Within DFT-r2SCAN, Ta at the Σ11 (113)[1-10] symmetric tilt grain boundary in fcc Ir (substituting for Ir, 1.17 solute atoms per nm²) is found to have a shortest Ta-Ir distance of 2.73 Å, a Bader charge of the Ta solute of 1.77 e and an expansion normal to the boundary, relative to the clean one of 0.02 Å.